We ran PBEsol on rutile (titania) and found that its lattice constant a is 4.595 Å and its lattice constant c is 2.942 Å. Experimentally, it has a = 4.593, c = 2.961 Å (rutile).